First-principles data

NiCrGe (Cmcm, orthorhombic), Ni_Cr×, 24-atom supercell, elemental reference states
functional: PBEsol
defect formation enthalpy ΔHf: -0.33 eV

Al₂CuHf (P4/mmm, tetragonal), Cu_Hf×, 32-atom supercell, elemental reference states
functional: HSE06
remark: doubtful: it includes the strain energy of another functional's geometry
defect formation enthalpy ΔHf: 1.96 eV

PtHfSr₂O₆ (C2/m, monoclinic), Va_O× (4-fold site), 30-atom supercell, elemental reference states
functional: MS0
remark: doubtful: it includes the strain energy of another functional's geometry
defect formation enthalpy ΔHf: 3.68 eV

Mo₂WTa₂Si₃ (C2/c, monoclinic), W_Ta×, 32-atom supercell, elemental reference states
functional: HSE06
remark: doubtful: it includes the strain energy of another functional's geometry
defect formation enthalpy ΔHf: 0.93 eV

In2GaN3 (P31m), neutral In-on-Ga antisite, 36-atom cell, from the pure elements
functional: MACE-MPA-0 (machine-learned potential)
defect formation enthalpy ΔHf: 1.05 eV

AlGaRh₂Mn₂Ti₂ (P4̄m2, tetragonal), Va_Ti× (site 1 of 2), 32-atom supercell, elemental reference states
functional: PET-OMat-S (machine-learned potential)
defect formation enthalpy ΔHf: 2.24 eV

Al₂ScLa (Fm3̄m, cubic), Va_La×, 32-atom supercell, elemental reference states
functional: SevenNet-0 (machine-learned potential)
defect formation enthalpy ΔHf: 0.59 eV

Al₄GaIn₂P₇ (Imm2, orthorhombic), Al_In×, 28-atom supercell, elemental reference states
functional: TM
remark: doubtful: it includes the strain energy of another functional's geometry
defect formation enthalpy ΔHf: -0.69 eV

Zn₂PtCo (P4/mmm, tetragonal), Va_Co×, 32-atom supercell, elemental reference states
functional: r2SCAN
defect formation enthalpy ΔHf: 0.72 eV

Sn₃GaAg₁₂ (P4/mmm, tetragonal), Ag_Sn× (site 1 of 2), 32-atom supercell, elemental reference states
functional: PBEsol
remark: doubtful
defect formation enthalpy ΔHf: 0.18 eV

Sc4As3Se (Cmmm), neutral As vacancy (site 1 of 2), 32-atom cell, from the pure elements
functional: SG4
remark: doubtful: it includes the strain energy of another functional's geometry
defect formation enthalpy ΔHf: 3.45 eV

TiHf₃S₇Se (Cm, monoclinic), Va_S× (site 6 of 7), 36-atom supercell, elemental reference states
functional: LDA
remark: doubtful: it includes the strain energy of another functional's geometry
defect formation enthalpy ΔHf: 3.04 eV

SrGeN₂ (I4̄2d, tetragonal), Ge_Sr×, 32-atom supercell, elemental reference states
functional: r2SCAN
defect formation enthalpy ΔHf: 4.60 eV

MoW₃O₈ (Cm, monoclinic), Va_W× (site 3 of 3), 36-atom supercell, elemental reference states
functional: MS-PBEl
remark: doubtful: it includes the strain energy of another functional's geometry
defect formation enthalpy ΔHf: -0.20 eV

CdZn2Te3 (C2221), neutral Zn vacancy (site 2 of 2), 24-atom cell, from the pure elements
functional: PBEsol
defect formation enthalpy ΔHf: 2.27 eV

AlFe₂Si (Pm3̄m, cubic), Va_Al× (8-fold site), 32-atom supercell, elemental reference states
functional: vdW-DF2
remark: doubtful: it includes the strain energy of another functional's geometry
defect formation enthalpy ΔHf: 2.15 eV

Zn2SSe (Pmc21), neutral Zn vacancy (site 4 of 4), 32-atom cell, from the pure elements
functional: r2SCAN
defect formation enthalpy ΔHf: 4.07 eV

Al4PSb3 (R3m), neutral Sb vacancy (site 1 of 3), 32-atom cell, from the pure elements
functional: PBEsol
defect formation enthalpy ΔHf: 3.17 eV

Mg₂STe (R3m, rhombohedral), Va_Te×, 64-atom supercell, elemental reference states
functional: HSE06
remark: doubtful: it includes the strain energy of another functional's geometry
defect formation enthalpy ΔHf: 3.05 eV

GaAuZr₄ (P4/mcc, tetragonal), Va_Ga×, 24-atom supercell, elemental reference states
functional: PBEsol
defect formation enthalpy ΔHf: 2.72 eV

Al₂CuNiRu₂ (P4mm, tetragonal), Va_Al× (14-fold site), 24-atom supercell, elemental reference states
functional: r2SCAN
defect formation enthalpy ΔHf: 4.04 eV

In₂Ba₃O₄S₂ (I4/mmm, tetragonal), Va_S×, 33-atom supercell, elemental reference states
functional: SevenNet-l3i5 (machine-learned potential)
defect formation enthalpy ΔHf: 2.24 eV

LiLa2SbO6 (P21/c), neutral La vacancy, 40-atom cell, from the pure elements
functional: GAM
remark: doubtful: it includes the strain energy of another functional's geometry
defect formation enthalpy ΔHf: 11.72 eV

Al₄P₂AsSb (Amm2, orthorhombic), As_Sb×, 48-atom supercell, elemental reference states
functional: PET-OMat-S (machine-learned potential)
defect formation enthalpy ΔHf: -1.01 eV

LiMoOsAl (F-43m), neutral Mo-on-Os antisite, 32-atom cell, from the pure elements
functional: r2SCAN
defect formation enthalpy ΔHf: 2.00 eV

SnPt₁₂Mn₃ (P4/mmm, tetragonal), Va_Pt× (site 3 of 5), 32-atom supercell, elemental reference states
functional: r2SCAN
remark: doubtful: it includes the strain energy of another functional's geometry
defect formation enthalpy ΔHf: 1.63 eV

IrRu₅ (P6̄2m, hexagonal), Ru_Ir×, supercell size: 36 atoms, chemical potential limit: Ir-rich
functional: HSE06
remark: doubtful: it includes the strain energy of another functional's geometry
defect formation enthalpy ΔHf: 0.19 eV

RuWTi₂ (P4/mmm, tetragonal), Va_W×, 32-atom supercell, elemental reference states
functional: PET-MAD-S 1.6 (machine-learned potential)
defect formation enthalpy ΔHf: 2.01 eV

Zn₆S₄SeTe (Cm, monoclinic), Seᵢ×, 36-atom supercell, elemental reference states
functional: HSE06
remark: doubtful: it includes the strain energy of another functional's geometry
defect formation enthalpy ΔHf: 2.50 eV

Pt5Ag7 (Pm), neutral Pt-on-Ag antisite (site 3 of 7), 36-atom cell, Pt-rich
functional: TM
remark: doubtful: it includes the strain energy of another functional's geometry
defect formation enthalpy ΔHf: 0.20 eV

Rh₄CaP₃ (P4/mmm, tetragonal), Va_Rh×, 32-atom supercell, elemental reference states
functional: SCAN+rVV10
remark: doubtful: it includes the strain energy of another functional's geometry
defect formation enthalpy ΔHf: 1.85 eV

NiHf₅Sb₃ (P6₃/mcm, hexagonal), Va_Ni×, 36-atom supercell, elemental reference states
functional: HSE06
remark: doubtful: it includes the strain energy of another functional's geometry
defect formation enthalpy ΔHf: 1.10 eV